Crystal; Space group; System; Theory; Result; expt.
tetragonal LaPtAuCd2; I4mm, #107; -; DFT (r2SCAN); "density 11.04 g/cm³; cohesive energy 3.74 eV/atom; states at Fermi level 0.515 per eV per atom"; -
Cd2SeI2; R-3m; -; r2SCAN+rVV10; "density 6.16 g/cm³; energy above competing phases 35 meV/atom; cohesive energy 2.34 eV/atom"; -
tetragonal HfHg; P4/nmm, #129; -; DFT (r2SCAN); "density 14.69 g/cm³; energy above competing phases 42 meV/atom; cohesive energy 3.50 eV/atom; states at Fermi level 0.69 per eV per atom"; -
monoclinic KBi; P21/c, #14; -; r2SCAN+rVV10; "density 5.15 g/cm³; energy above competing phases -24 meV/atom; cohesive energy 2.21 eV/atom"; -
rhombohedral Pd3PbSnS2; R-3m, #166; -; DFT (r2SCAN); "density 8.25 g/cm³; cohesive energy 3.94 eV/atom; states at Fermi level 0.249 per eV per atom"; -
Mg6Pd; I4/mmm; -; DFT (PBE); "density 2.85 g/cm³; energy above competing phases 33 meV/atom; cohesive energy 2.02 eV/atom; states at Fermi level 0.43 per eV per atom"; -
rhombohedral Mg2GaSbO6; R3, #146; -; DFT (r2SCAN); "density 5.38 g/cm³; energy above competing phases 26 meV/atom; cohesive energy 4.87 eV/atom"; -
Li11Si6As5Te22; P1; -; r2SCAN+rVV10; "density 4.82 g/cm³; energy above competing phases 36 meV/atom; cohesive energy 3.11 eV/atom"; -
double perovskite Ca2TiSiO6; -; -; r2SCAN+rVV10; "density 4.14 g/cm³; energy above competing phases 62 meV/atom; cohesive energy 6.48 eV/atom"; -
trigonal Mg2Al2Se5; P-3m1, #164; -; optB86b-vdW; "density 3.92 g/cm³; energy above competing phases 22 meV/atom"; -
tetragonal YPtSi; I41md, #109; -; DFT (r2SCAN); "density 8.62 g/cm³; energy above competing phases 13 meV/atom; cohesive energy 6.10 eV/atom; states at Fermi level 0.52 per eV per atom"; -
tetragonal HfTaTe; P4/nmm, #129; -; r2SCAN+rVV10; "density 11.78 g/cm³; energy above competing phases 26 meV/atom; cohesive energy 6.36 eV/atom; states at Fermi level 0.57 per eV per atom"; -
hexagonal Ti2CS; P63/mmc, #194; -; r2SCAN+rVV10; "density 4.69 g/cm³; energy above competing phases -54 meV/atom; cohesive energy 6.62 eV/atom; states at Fermi level 0.23 per eV per atom"; density = 4.62 g/cm³ (211 MAX phase)
rhombohedral ordered Rb0.5Na0.5Br; R-3m, #166; -; r2SCAN+rVV10; "density 3.45 g/cm³; energy above competing phases 29 meV/atom; cohesive energy 3.10 eV/atom"; -
tetragonal KCu4AuS2; P4/mmm, #123; -; DFT (r2SCAN); "density 6.24 g/cm³; states at Fermi level 0.105 per eV per atom"; -
orthorhombic Sr2Pb; Pnma, #62; -; DFT (r2SCAN); "density 5.41 g/cm³; energy above competing phases -77 meV/atom; cohesive energy 2.85 eV/atom"; -
hexagonal PbTe (lead telluride); P63/mmc, #194; -; r2SCAN+rVV10; "density 8.07 g/cm³; energy above competing phases 21 meV/atom; cohesive energy 3.27 eV/atom"; "PbTe (Fm-3m): cohesive energy = 465 kJ/mol (heats of formation); PbTe (altaite, Fm-3m): density = 8.15 g/cm³ (natural mineral)"
monoclinic MoSe2 (molybdenum diselenide); C2/m, #12; -; HSE06+D3; "density 7.34 g/cm³; energy above competing phases 142 meV/atom"; MoSe2 (hexagonal, P63/mmc): density = 6.9806 g/cm³ (single crystal)
orthorhombic Y2MgAgPb2; Immm, #71; spin-restricted; DFT (r2SCAN); "density 7.81 g/cm³; states at Fermi level 0.456 per eV per atom"; -
LiPbSeBr; P4/nmm; -; optB86b-vdW; "density 5.91 g/cm³; energy above competing phases 68 meV/atom"; -
monoclinic CsBi(IO3)4; Cc, #9; -; r2SCAN+rVV10; "density 5.69 g/cm³; cohesive energy 3.10 eV/atom"; -
cubic FePd3H; Pm-3m, #221; -; DFT (r2SCAN); "density 10.29 g/cm³; energy above competing phases 15 meV/atom; cohesive energy 3.99 eV/atom; states at Fermi level 0.26 per eV per atom"; -
La3Lu; Pm-3m; -; r2SCAN+rVV10; "density 7.19 g/cm³; energy above competing phases 28 meV/atom; cohesive energy 4.29 eV/atom; states at Fermi level 1.09 per eV per atom"; -
orthorhombic Bi4MgNb2O12; Fmm2, #42; -; DFT (r2SCAN); "density 7.72 g/cm³; energy above competing phases 19 meV/atom; cohesive energy 5.13 eV/atom"; -